Calculated properties

DFT-LDA gives hexagonal KAlSi (P63/mmc) a formation energy from the elements of -0.06 eV atom⁻¹.